DFT results

DFT-LDA run on NbWTe3S, two-dimensional structure (remark: doubtful: it includes the strain energy of another functional's geometry) finished: ΔE_mix vs. isostructural 2D W2Te3S and 2D Nb2Te3S = 22.31 meV/atom